| Compound | Symmetry | Case | Theory | Electron affinity [eV] |
|---|---|---|---|---|
| Ca₅As₄P₄ | C2/m | (010) face, 12.1 Å slab | PBEsol | 2.61 |
| ZrSnO₄ | C2/c | (001) face, 7.6 Å slab | HSE06 | 3.33 |